the gas-phase dissociative ionization e⁻ + RuF(CO)3 → RuF(CO)2⁺ + CO + 2 e⁻
functional: CCSD(T)//ωB97X-D3(BJ)
remark: not checked against measurements; a ground state's spin is unsure
0 K thermochemical limit for the reaction: 10.25 eV

amorphous InGaZnO4 surface at a coverage of 6.9 OH per nm², Si atom (bonded to H and 3 Cl, and to O of the surface) of intact adsorbed SiHCl3, adsorption density 0.86 nm⁻²
functional: r2SCAN on r2SCAN+rVV10 geometries
remark: one small patch, and a learned potential made the glass; the surface is metastable, as it has a lower form; at best metastable, as a reacted form is lower; a bond of the surface opens
ground-state QTAIM charge of Si: 2.92 e
QTAIM charge of Si in the presence of the core hole, including the hole's charge: 2.32 e
ΔN_Bader of the adsorbate (core-hole state minus ground state, overestimates charge transfer): 0.38